| formula | symmetry | theory | result |
|---|---|---|---|
| monoclinic La15Ni8O32 | No. 8 | r²SCAN+U | number of 2p electrons per oxygen atom in filled states 4.9; oxygen 2p band centre (filled states only, Fermi level at zero) -3.03 eV |
| orthorhombic Pd8In2P | No. 71 | r²SCAN | number of 4d electrons per palladium atom in filled states 9.3; palladium 4d band centre (filled states only, Fermi level at zero) -2.85 eV; number of 5s electrons per indium atom in filled states 1.1; indium 5s band centre (filled states only, Fermi level at zero) -6.23 eV; number of 5p electrons per indium atom in filled states 2.0; indium 5p band centre (filled states only, Fermi level at zero) -3.54 eV |
| YScIr2Ge4 | Immm | r²SCAN | number of 4s electrons per germanium atom in filled states 1.4; germanium 4s band centre (filled states only, Fermi level at zero) -9.18 eV; number of 4p electrons per germanium atom in filled states 2.8; germanium 4p band centre (filled states only, Fermi level at zero) -3.66 eV |
| monoclinic C10H11BrO2 | No. 4 | r²SCAN+rVV10 | number of 2p electrons per carbon atom in filled states 2.8; centroid of the occupied C 2p PDOS (E_VBM = 0) -4.75 eV; number of 1s electrons per hydrogen atom in filled states 0.7; centroid of the occupied H 1s PDOS (E_VBM = 0) -5.02 eV; number of 2p electrons per oxygen atom in filled states 4.5; centroid of the occupied O 2p PDOS (E_VBM = 0) -3.79 eV |
| ScAm(BO3)2 | R-3 | r²SCAN | number of 3d electrons per scandium atom in filled states 1.1; centroid of the occupied Sc 3d PDOS (E_VBM = 0) -4.91 eV; number of 6d electrons per americium atom in filled states 1.0; centroid of the occupied Am 6d PDOS (E_VBM = 0) -5.00 eV; number of 5f electrons per americium atom in filled states 6.2; centroid of the occupied Am 5f PDOS (E_VBM = 0) -0.72 eV |
| orthorhombic VWAsP | No. 31 | r²SCAN | number of 4p electrons per arsenic atom in filled states 3.6; arsenic 4p band centre (filled states only, Fermi level at zero) -4.31 eV; number of 3p electrons per phosphorus atom in filled states 3.6; phosphorus 3p band centre (filled states only, Fermi level at zero) -4.70 eV |
| monoclinic K3CePu2Se6 | No. 12 | r²SCAN+rVV10 | number of 3p electrons per potassium atom in filled states 6.0; centroid of the occupied K 3p PDOS (E_VBM = 0) -14.41 eV; number of 5d electrons per cerium atom in filled states 1.7; number of 4f electrons per cerium atom in filled states 1.2; centroid of the occupied Ce 4f PDOS (E_VBM = 0) -0.20 eV; number of 6d electrons per plutonium atom in filled states 2.0 |
| monoclinic C26H28Cl2N4O2RuS2 | No. 5 | r²SCAN+rVV10 | number of 3p electrons per chlorine atom in filled states 5.1; centroid of the occupied Cl 3p PDOS (E_VBM = 0) -4.18 eV |
| C4H6N4O3S2 | P-1 | r²SCAN+rVV10 | number of 2p electrons per nitrogen atom in filled states 3.7; centroid of the occupied N 2p PDOS (E_VBM = 0) -4.54 eV; number of 3p electrons per sulfur atom in filled states 2.7; centroid of the occupied S 3p PDOS (E_VBM = 0) -4.62 eV |
| orthorhombic La2Ni3Al5 | No. 36 | r²SCAN | number of 5d electrons per lanthanum atom in filled states 2.6; lanthanum 5d band centre (filled states only, Fermi level at zero) -2.52 eV; number of 4f electrons per lanthanum atom in filled states 0.2; lanthanum 4f band centre (filled states only, Fermi level at zero) -1.58 eV; number of 3d electrons per nickel atom in filled states 8.9; nickel 3d band centre (filled states only, Fermi level at zero) -1.96 eV |
| rhombohedral GaNb3(PO4)6 | No. 146 | r²SCAN | number of 4s electrons per gallium atom in filled states 0.5; centroid of the occupied Ga 4s PDOS (E_VBM = 0) -7.69 eV; number of 4p electrons per gallium atom in filled states 0.8; centroid of the occupied Ga 4p PDOS (E_VBM = 0) -5.19 eV; number of 4d electrons per niobium atom in filled states 2.5; centroid of the occupied Nb 4d PDOS (E_VBM = 0) -4.61 eV |
| tetragonal HgSbF6 | No. 132 | r²SCAN | number of 5d electrons per mercury atom in filled states 10; centroid of the occupied Hg 5d PDOS (E_VBM = 0) -5.20 eV; number of 5s electrons per antimony atom in filled states 0.6; centroid of the occupied Sb 5s PDOS (E_VBM = 0) -10.25 eV; number of 5p electrons per antimony atom in filled states 0.8; centroid of the occupied Sb 5p PDOS (E_VBM = 0) -6.95 eV |
| cubic HfMo7 | No. 229 | r²SCAN | number of 5d electrons per hafnium atom in filled states 3.1; hafnium 5d band centre (filled states only, Fermi level at zero) -2.31 eV; number of 4d electrons per molybdenum atom in filled states 5.2; molybdenum 4d band centre (filled states only, Fermi level at zero) -2.54 eV |
| cubic Cu3Co3Te2O12 | No. 199 | r²SCAN+U | number of 3d electrons per copper atom in filled states 9.2; centroid of the occupied Cu 3d PDOS (E_VBM = 0) -3.61 eV; number of 3d electrons per cobalt atom in filled states 7.2; centroid of the occupied Co 3d PDOS (E_VBM = 0) -2.67 eV; number of 5s electrons per tellurium atom in filled states 0.7; centroid of the occupied Te 5s PDOS (E_VBM = 0) -10.44 eV |
| hexagonal UCoAl4 | No. 189 | r²SCAN | number of 3p electrons per aluminum atom in filled states 2.0; aluminum 3p band centre (filled states only, Fermi level at zero) -3.69 eV |
| Fr2CuTaS4 | Fddd | r²SCAN+rVV10 | number of 3d electrons per copper atom in filled states 9.6; centroid of the occupied Cu 3d PDOS (E_VBM = 0) -1.87 eV; number of 5d electrons per tantalum atom in filled states 3.8; number of 3p electrons per sulfur atom in filled states 4.8; centroid of the occupied S 3p PDOS (E_VBM = 0) -2.59 eV |
| monoclinic C11H14N4O9 | No. 4 | r²SCAN+rVV10 | number of 2p electrons per carbon atom in filled states 2.6; centroid of the occupied C 2p PDOS (E_VBM = 0) -4.80 eV; number of 1s electrons per hydrogen atom in filled states 0.6; centroid of the occupied H 1s PDOS (E_VBM = 0) -5.52 eV; number of 2p electrons per oxygen atom in filled states 4.5; centroid of the occupied O 2p PDOS (E_VBM = 0) -3.50 eV |
| monoclinic Ca2Pt3Ge2 | No. 12 | r²SCAN | number of 5d electrons per platinum atom in filled states 9.1; platinum 5d band centre (filled states only, Fermi level at zero) -3.48 eV; number of 4s electrons per germanium atom in filled states 1.6; germanium 4s band centre (filled states only, Fermi level at zero) -9.12 eV; number of 4p electrons per germanium atom in filled states 3.1; germanium 4p band centre (filled states only, Fermi level at zero) -3.75 eV |
| Ta2IrAu | P4/mmm | r²SCAN | number of 5d electrons per tantalum atom in filled states 4.0; tantalum 5d band centre (filled states only, Fermi level at zero) -2.64 eV; number of 5d electrons per iridium atom in filled states 7.8; iridium 5d band centre (filled states only, Fermi level at zero) -3.58 eV; number of 5d electrons per gold atom in filled states 9.5; gold 5d band centre (filled states only, Fermi level at zero) -5.50 eV |
| monoclinic KSb3O5 | No. 14 | r²SCAN | number of 3p electrons per potassium atom in filled states 6.0; centroid of the occupied K 3p PDOS (E_VBM = 0) -12.38 eV; number of 5s electrons per antimony atom in filled states 1.5; centroid of the occupied Sb 5s PDOS (E_VBM = 0) -6.16 eV; number of 5p electrons per antimony atom in filled states 1.6; centroid of the occupied Sb 5p PDOS (E_VBM = 0) -3.36 eV |
| orthorhombic ZrTi5Rh6 | No. 65 | r²SCAN | number of 4d electrons per zirconium atom in filled states 3.0; zirconium 4d band centre (filled states only, Fermi level at zero) -2.76 eV; number of 3d electrons per titanium atom in filled states 2.8; titanium 3d band centre (filled states only, Fermi level at zero) -2.53 eV; number of 4d electrons per rhodium atom in filled states 8.3; rhodium 4d band centre (filled states only, Fermi level at zero) -3.34 eV |
| Ag2Au4Zn5 | P2/m | r²SCAN | number of 4d electrons per silver atom in filled states 9.9; silver 4d band centre (filled states only, Fermi level at zero) -5.02 eV; number of 5d electrons per gold atom in filled states 9.8; gold 5d band centre (filled states only, Fermi level at zero) -5.07 eV; number of 3d electrons per zinc atom in filled states 10; zinc 3d band centre (filled states only, Fermi level at zero) -7.83 eV |
| trigonal K3Mg2VF9 | No. 164 | r²SCAN+U | number of 3p electrons per potassium atom in filled states 6.0; centroid of the occupied K 3p PDOS (E_VBM = 0) -14.19 eV; number of 3d electrons per vanadium atom in filled states 3.4; centroid of the occupied V 3d PDOS (E_VBM = 0) -0.80 eV; number of 2p electrons per fluorine atom in filled states 5.8; centroid of the occupied F 2p PDOS (E_VBM = 0) -6.07 eV |
| monoclinic Mg4Pd3Au2 | No. 12 | r²SCAN | number of 4d electrons per palladium atom in filled states 9.6; palladium 4d band centre (filled states only, Fermi level at zero) -2.78 eV; number of 5d electrons per gold atom in filled states 9.8; gold 5d band centre (filled states only, Fermi level at zero) -5.11 eV |